- S at the Σ5 (210)[001] symmetric tilt grain boundary in fcc Ir, substituting for Ir, 3.03 solute atoms per nm²: r2SCAN (remark: the solute changed the boundary's structure) shortest sulfur-iridium distance 2.22 angstrom, Bader partial charge on the S solute -0.25 e, expansion normal to the boundary relative to the clean boundary 0.01 angstrom